Simulation summary

Formula; System; Method; Remark; Stable charge with the Fermi level at the VBM of monolayer WS2 [e]; Stable charge with the Fermi level at the CBM of monolayer WS2 [e]
O interstitial near the amorphous HfO2/monolayer WS2 interface; 0.1 Å into the monolayer WS2 from interface 1, bonded to 1 S at charge 0, bonded to 1 H + 1 Hf at charge -2; HISS; "one site in one model; shallow levels aren't counted; the defect moves or rebonds away from this site"; 0.00; -2